First-principles data

r2SCAN on r2SCAN+rVV10 geometries predicts that a surface Ru atom (bonded to 9 Ru, and to O of the adsorbate; level with the adsorbate-free surface's top heavy atom; one of 2 alike) beside intact adsorbed MeSO3H on clean (0001) surface of ruthenium (surface coverage 0.99 nm⁻²) (remark: at best metastable, as a reacted form is lower) has a Ru Bader charge (ground state) of 0.10 e and a net Bader charge of the core-ionized ruthenium atom, core-hole charge included of -0.18 e.
r2SCAN on r2SCAN+rVV10 geometries predicts that a surface Ru atom (bonded to 6 Al and 4 Ru, and to O of the adsorbate; level with the adsorbate-free surface's top heavy atom) beside intact adsorbed Si(OEt)4 on bare RuAl(110) (coverage 1.00 per nm²) (remark: at best metastable, as a reacted form is lower) has a Ru Bader charge (ground state) of -1.54 e and a net Bader charge of the core-ionized ruthenium atom, core-hole charge included of -1.41 e.